DFT-r2SCAN gives rhombohedral ScTiO3 in R-3c an E_f of -3.3 eV/atom. DFT-PBEsol gives hexagonal Mg2Bi in P6/mmm a lowest zone-center optical phonon frequency (negative if imaginary) of -94.55 cm-1.